First-principles data

## Ru impurity at the Σ5 (210)[001] symmetric tilt grain boundary in face-centered cubic Rh, X_Rh substitutional at the GB, distance to GB plane 3.6 Å, one X atom per 0.81 nm²
DFT (r2SCAN) results
remark: this method missed its lab check
solute binding energy relative to a substitutional site in bulk Rh, negative if bound: 0.02 eV

## W at the coincidence interface of Rh(111) with Ti-terminated TiN(111), substituting on the most open Rh site, one solute atom per 1.00 nm², matched at 16:13 surface cells, rotated by 13.9°, TiN strained by -0.4% and -0.4%
DFT (r2SCAN) results
remark: not checked against measurements; an idealized interface, with no sites tried inside the TiN
solute binding energy relative to a substitutional site in bulk Rh, negative if bound: 1.30 eV